Q: What does optB86b-vdW on r2SCAN geometries give for Na diffusion via vacancies in ScAl [Pm-3m] (on Al's site, paired with a vacancy of Al) (remark: the same calculation in r2SCAN missed its lab check; the whole cell distorts, so it may depend on the cell's size; an upper bound)?
A: The Q at fixed vacancy concentration is 2.65 eV.

Task: estimate the r²SCAN result for Be diffusion via vacancies in niobium carbide [Fm-3m] (on Nb's site, paired with a vacancy of Nb) (remark: this method missed its lab check).
Answer: Q at fixed vacancy concentration 3.38 eV